Computed values

Compound  Space group  Theory  Result
quadruple perovskite Cu$_3$CdMn$_4$O$_{12}$  -  DFT (PBE)  net magnetic moment μ 0.45 μB per atom
scandium aluminum fluoride ScAlF$_6$  Fm-3m, No. 225  PBE0  theoretical VBM–CBM gap 10.00 eV
Mn$_4$NCl$_5$  P31m, No. 157  r2SCAN+U  mean atomic volume 23.1 A^3/atom
barium thorium iodide BaThI$_6$  P-31c, No. 163  r2SCAN+rVV10  formation energy from the elements -1.59 eV/atom
Ce3MnBi5  P63/mcm  DFT (PBE)  formation energy from the elements -0.53 eV/atom
Cs2BiF5  I4mm  G0W0 with spin-orbit coupling  theoretical VBM–CBM gap 7.91 eV
intermetallic SrCa  P-6m2, No. 187  DFT (PBE)  mass per unit volume 2.18 g/cc; formation energy ΔE$_{cp}$ relative to the most competing phases 26 meV/atom; cohesion energy 1.73 eV/atom; density of states at the Fermi level 1.14 per eV per atom
aluminum vanadium nitride AlVN$_2$  P6$_3$/mmc, No. 194  TASK  theoretical direct–fundamental bandgap difference (TASK) 0.40 eV